First-principles data

We ran HSE06 hybrid DFT on substitutional La on the Ti site (La_Ti) in L12 TiPt3 (1/8 substitution) (remark: doubtful) and found that its substitution energy is 0.52 eV. When substitutional Au on the Pd site (Au_Pd) (site 3 of 3) in orthorhombic La2Pd4GaAs3 (No. 21) (1/12 substitution) is calculated with HSE06 hybrid DFT (remark: doubtful: it includes the strain energy of another functional's geometry), the substitution energy is 1.00 eV. When substitutional Sb on the Ge site (Sb_Ge) (site 1 of 2) in tetragonal Y8Ge5Te (No. 82) (1/10 substitution) is calculated with HSE06 hybrid DFT, the substitution energy is -0.32 eV. When Cd substituting for Hg in Rb2NaHgF6 (Fm-3m) (1 in 4) is calculated with DFT (PBEsol), the substitution energy is -2.02 eV. When Cr substituting for Ni in L12 MnNi3 (Pm-3m) (1 in 24) is calculated with MACE-MPA-0 (machine-learned potential), the substitution energy is 0.59 eV. When substitutional Se on the Al site (Se_Al) in ZnAl2O4 spinel (No. 227) (1/16 substitution) is calculated with r2SCAN meta-GGA, the substitution energy is 10.89 eV. We ran DFT (PBEsol) on substitutional Ga on the Sn site (Ga_Sn) in trigonal Hf3Sn2S2Se8 (No. 164) (1/6 substitution) (remark: doubtful: it includes the strain energy of another functional's geometry) and found that its substitution energy is 0.28 eV. We ran DFT (PBEsol) on substitutional Sn on the Ge site (Sn_Ge) in tetragonal BaInAuGe2 (No. 107) (1/10 substitution) and found that its substitution energy is -0.10 eV. We ran r2SCAN+D4 on Hg substituting for B in Ga3BAs4 (P1) (1 in 4) (remark: doubtful: it includes the strain energy of another functional's geometry) and found that its substitution energy is 0.01 eV. We ran PET-OMAD-S (machine-learned potential) on substitutional I on the Se site (I_Se) in chalcopyrite AgGaSe2 (1/16 substitution) and found that its substitution energy is 0.68 eV. We ran HSE06 hybrid DFT on substitutional Mo on the Al site (Mo_Al) in L12 Pt3Al (1/8 substitution) (remark: doubtful: it includes the strain energy of another functional's geometry) and found that its substitution energy is 1.91 eV. We ran HSE06 hybrid DFT on substitutional As on the Si site (As_Si) in cubic Cu7Si (No. 225) (1/4 substitution) and found that its substitution energy is 0.35 eV.